## molybdenite (molybdenum disulfide) in P63/mmc
r2SCAN+rVV10 and r2SCAN results
frequency of the most intense IR-active phonon: 384 1/cm
intensity of the strongest infrared line: 38.8 km/mol
summed IR intensity ΣI_IR: 45.1 km/mol
maximum polar LO phonon wavenumber: 471 1/cm

## trigonal barium titanium vanadium oxide BaTiV2O8 in P-3m1
r2SCAN results
frequency of the most intense IR-active phonon: 715 1/cm
intensity of the strongest infrared line: 9635 km/mol
summed IR intensity ΣI_IR: 21640 km/mol
maximum polar LO phonon wavenumber: 985 1/cm

## monoclinic SrCu(SeO3)2 in C2/c
r2SCAN and HSE06 results
frequency of the most intense IR-active phonon: 652 1/cm
intensity of the strongest infrared line: 1762 km/mol
summed IR intensity ΣI_IR: 4913 km/mol
maximum polar LO phonon wavenumber: 865 1/cm

## cubic barium silver antimonide Ba2AgSb in Fm-3m
r2SCAN+rVV10 and r2SCAN results
frequency of the most intense IR-active phonon: 97 1/cm
intensity of the strongest infrared line: 1005 km/mol
summed IR intensity ΣI_IR: 1006 km/mol
maximum polar LO phonon wavenumber: 122 1/cm

## orthorhombic In5P3S3 in Pmm2
r2SCAN+rVV10 and r2SCAN results
frequency of the most intense IR-active phonon: 304 1/cm
intensity of the strongest infrared line: 994 km/mol
summed IR intensity ΣI_IR: 3857 km/mol
maximum polar LO phonon wavenumber: 380 1/cm

## AgRhS2 in R-3m
r2SCAN results
frequency of the most intense IR-active phonon: 363 1/cm
intensity of the strongest infrared line: 88.4 km/mol
summed IR intensity ΣI_IR: 106 km/mol
maximum polar LO phonon wavenumber: 381 1/cm

## Ba2Ca2BiPO in I4mm
r2SCAN+rVV10 and r2SCAN results
frequency of the most intense IR-active phonon: 158 1/cm
intensity of the strongest infrared line: 1382 km/mol
summed IR intensity ΣI_IR: 4162 km/mol
maximum polar LO phonon wavenumber: 355 1/cm

## triclinic indium chromium fluoride In2CrF6 in P-1
r2SCAN+U and HSE06 results
frequency of the most intense IR-active phonon: 512 1/cm
intensity of the strongest infrared line: 696 km/mol
summed IR intensity ΣI_IR: 2568 km/mol
maximum polar LO phonon wavenumber: 599 1/cm